Computed values

compound & symmetry & functional & total energy with respect to the I4/m structure [meV/atom] \\
\hline
TiAu$_{4}$ & C2/m, no. 12 & RPA@r2SCAN & 58.53 \\